Simulation summary

TaMoS4 (P-3m1), Sb substituting for S (site 1 of 4), 1 in 24 | rev-vdW-DF2 (remark: doubtful: it includes the strain energy of another functional's geometry) | substitution energy 2.59 eV
wurtzite AsGa, Sn-on-Ga substitution, 1 out of 24 | PET-OMat-S (machine-learned potential) | substitution energy 0.80 eV
Si4GeC3 (P-43m), N substituting for Ge, 1 in 4 | DFT-PBE | substitution energy -4.39 eV
2H-MoS<sub>2</sub>, As-on-S substitution, (0001)-oriented, in-plane biaxial strain of +1.5%, 1 of 16 sites doped | vdW-DF-cx (remark: doubtful: it includes the strain energy of another functional's geometry) | substitution energy 1.96 eV